hydroxylated (111) surface of bixbyite-type In$_2$O$_3$ with a bridging OH coverage of 3.4 nm⁻², surface In atom (bonded to 5 O, and to N of the adsorbate; 1.1 Å below the adsorbate-free surface's top heavy atom) beside the adsorbed product of the step O-Sn(NMe2)3* + H2O → O-Sn(NMe2)2(OH)* + HNMe2 (earlier: Sn(NMe2)4 binds at O-H and loses NMe2 as HNMe2), surface concentration Γ = 0.56 nm⁻²; r2SCAN on r2SCAN+rVV10 geometries (remark: the product may have lower forms); In Bader charge (ground state) 1.90 e; Bader charge of In with the core hole (hole charge included) 2.30 e
InP in P63mc, wurtzite structure; DFT (r2SCAN); Bader charge of In on the site beside 4 P 0.97 e; Bader charge of P on the site beside 4 In -0.97 e